DFT results

* α-quartz SiO2 (space group P3221), Sr on Si's site: r2SCAN meta-GGA (remark: this charge state isn't settled) distance from the Sr atom to its nearest neighbour, O (charge 0) 2.27 Å, displacement of the Sr atom from the lattice site (charge 0) 1.56 Å, distance from the Sr atom to its nearest neighbour, O (charge -1) 2.20 Å, displacement of the Sr atom from the lattice site (charge -1) 1.32 Å, distance from the Sr atom to its nearest neighbour, O (charge -2) 2.25 Å, displacement of the Sr atom from the lattice site (charge -2) 0.33 Å
* SrF2(111) surface, reaction Sr* + 2 F* + 2 Hacac(g) → Sr vacancy + Sr(acac)2(g) + 2 HF(g) at a top Sr atom (originally bonded to 7 F), lateral cell area of 1.29 nm²: r2SCAN+rVV10 (remark: this method missed its lab check on which materials etch) overall reaction energy per atom removed 5.81 eV
* 4H-SiC (space group P63mc), Rh on Si's site, on the 2b site with 4 C neighbours at a mean 1.89 Å: DD-RSH-CAM zero phonon line (hole capture at charge 0) 1.72 eV, relaxation energy (hole capture at charge 0) 0.34 eV, mean phonon energy (hole capture at charge 0) 86 meV, lower bound on the Huang Rhys factor (hole capture at charge 0) 3.9, classical barrier to nonradiative capture (hole capture at charge 0) 1.42 eV, emission peak if radiative (hole capture at charge 0) 1.38 eV
* MoO(OH)2 + O channel of gas-phase MoO2(OH)2 dissociation: CCSD(T)//ωB97X-D3(BJ) (remark: not checked against measurements; some of this molecule's thresholds have a large triples correction; a ground state's spin is unsure) bond dissociation energy at 0 K 6.63 eV
* N on O's site in amorphous Ga-Zn oxide (Ga:Zn = 1:2), at an O site originally bonded to Ga at 1.82 Å, Zn at 1.92 Å, Zn at 1.99 Å: HSE06 hybrid DFT (remark: a learned potential made the glass; not checked against measurements, and a related check on crystals missed; the RPA puts such levels lower in energy; one site in one model) transition level below conduction band (+1/-1) 1.35 eV
* H-terminated Si0.5Ge0.5(100)-(2×1) (one H per dimer atom), band of the Ge-H stretch of GeH bonded to three Si (one mode per cell) at the reacting site after the step Si-H* + MoO2Cl2 → Si-MoO2Cl* + HCl, lateral cell size 1.2 nm²: r2SCAN+rVV10 (remark: not checked against measurements; this method's intensities are noisy on Si and Ge, and weak ones by twofold or more; one random arrangement of the alloy; the product may have lower forms) infrared intensity (per cell, field normal to the surface) 12 km/mol
* non-resonant production of the In⁺/O⁻ ion pair by electron impact on gaseous InO: PBE0-D3(BJ)//ωB97X-D3(BJ) (remark: not checked against measurements) thermochemical threshold energy at 0 K 7.75 eV
* Hf0.5Zr0.5O2 with the monoclinic P21/c structure, Al acceptors on 6.25% of the cation sublattice, O-site vacancies (1.56%) providing charge compensation, film constrained in plane to the (001) net of the polar phase, biaxially strained by -1%, own lowest-energy orientation, alloy modeled by one Hf15Zr15Al2O63 SQS: r2SCAN+rVV10 mean Born effective charge of Al 3.35 e, mean Born effective charge of Hf 5.12 e, mean Born effective charge of Zr 5.21 e, mean Born effective charge of O -2.57 e
* gas-phase reaction WF6 + Si(NH2)4 → W(NHSi(NH2)3)F5 + HF, second reactant: a molecular model of an amino group; surface modeled: silicon nitride: r2SCAN-D4//ωB97X-D3(BJ) (remark: not checked against measurements) reaction enthalpy at 298 K 41.7 kJ/mol
* amorphous InGaO_x (In/Ga = 1/1), In atom (bonded to 5 O at 2.07 to 2.27 Å), pristine, quenched model 3: r2SCAN meta-GGA (remark: such values missed their lab check, which had only other elements; a learned potential made the glass) quadrupole coupling C_Q of ¹¹⁵In -151 MHz, field-gradient asymmetry η 0.12
* CH3C(CH)C(CH2)CH3(ads) → CH3C(C)C(CH2)CH3(ads) + H(ads) on the Ru(0001) surface: harmonic transition-state theory on optB88-vdW//rev-vdW-DF2 (remark: the same calculation in rev-vdW-DF2 missed its lab check on barriers) log10 of the forward rate constant in s⁻¹ (200 °C) 11.2, log10 of the forward rate constant in s⁻¹ (300 °C) 11.6, log10 of the forward rate constant in s⁻¹ (400 °C) 11.8, log10 of the backward rate constant in s⁻¹ (300 °C, per site at unit coverages) 8.1
* indium(III) arsenide, P at the As position, charge state q = 0: r2SCAN + T-matrix and Boltzmann transport (remark: this method missed its lab check; the host's gap nearly or wholly closes in this functional) lattice thermal conductivity at 300 K (1e17 defects/cm³) 24.2 W/(m K), lattice thermal conductivity at 300 K (1e18 defects/cm³) 24.1 W/(m K), lattice thermal conductivity at 300 K (1e19 defects/cm³) 23.9 W/(m K), lattice thermal conductivity at 300 K (1e20 defects/cm³) 21.9 W/(m K), lattice thermal conductivity at 300 K (1e21 defects/cm³) 14.7 W/(m K)